amorphous SiO2 surface with an OH density of 4.1 nm⁻², reaction O-[C3H9Si]* + Hf(OiPr)4 → O-Hf(OiPr)3* + [C3H9Si]OiPr (Hf(OiPr)4 = tetraisopropoxohafnium) at a full inhibitor layer of (dimethylamino)trimethylsilane (bound by SiMe3(NMe2) + H* → SiC3H9* + C2H7N; 2.8 per nm²), less one molecule per cell,, supercell area 1.45 nm², p_gas = 10 Pa; transition-state theory on HSE06-D3(BJ)//r2SCAN+rVV10 (remark: not checked against measurements; crowded by its periodic images; from a constrained structure, not a true saddle; one patch of a glass that a learned potential made; the slab has a lower form; the top may be a constrained point on the way into the layer; with estimated vibrations); log10 of the forward rate constant from the adsorbed state (s⁻¹) at 250 °C: 4.3
amorphous HfO2 surface with an OH density of 6.7 nm⁻², reaction O-[C3H9Si]* + HfCl4 → O-HfCl3* + [C3H9Si]Cl at a full inhibitor layer of (dimethylamino)trimethylsilane (bound by SiMe3(NMe2) + H* → SiC3H9* + C2H7N; 2.5 per nm²), less one molecule per cell,, supercell area 1.19 nm², p_gas = 10 Pa; transition-state theory on optB88-vdW//r2SCAN+rVV10 (remark: not checked against measurements; one patch of a glass that a learned potential made; with estimated vibrations); log10 of the forward rate constant from the adsorbed state (s⁻¹) at 250 °C: -9.0
amorphous Al2O3 surface with an OH density of 7.2 nm⁻², reaction Mo(CO)6 → Mo(CO)5* + CO at a full inhibitor layer of 1-octanethiol (bound by OctSH + OH* → C8H17S* + H2O; 4.5 per nm²), supercell area 1.11 nm², p_gas = 10 Pa; transition-state theory on HSE06-D3(BJ)//r2SCAN+rVV10 (remark: not checked against measurements; from a constrained structure, not a true saddle; one patch of a glass that a learned potential made; the slab has a lower form; with estimated vibrations); log10 of the forward rate constant from the adsorbed state (s⁻¹) at 250 °C: -32.0
(0001) surface of β-Si3N4 with 6.0 OH and 6.0 NH groups per square nanometre, reaction O-[C4H12NSi]* + HfCl4 → O-HfCl3* + [C4H12NSi]Cl at a full inhibitor layer of bis(dimethylamino)dimethylsilane (bound by SiMe2(NMe2)2 + H* → SiC4H12N* + C2H7N; 2.0 per nm²), less one molecule per cell,, supercell area 1.50 nm², p_gas = 10 Pa; transition-state theory on ωB97M-V//r2SCAN+rVV10 (remark: not checked against measurements; the slab has a lower form; with estimated vibrations); log10 of the forward rate constant from the adsorbed state (s⁻¹) at 250 °C: -20.8
bare Ru(0001) surface, reaction [C11H19O2]* + Hf(NMe2)4 → NMe2* + [C11H19O2]Hf(NMe2)3* (Hf(NMe2)4 = tetrakis(dimethylamido)hafnium) at a full inhibitor layer of 2,2,6,6-tetramethyl-3,5-heptanedione (enol) (bound by Hthd → C11H19O2* + ½ H2; 1.9 per nm²), supercell area 1.57 nm², p_gas = 10 Pa; transition-state theory on rev-vdW-DF2//r2SCAN+rVV10 (remark: not checked against measurements; from a constrained structure, not a true saddle; with estimated vibrations); log10 of the forward rate constant from the adsorbed state (s⁻¹) at 250 °C: -24.1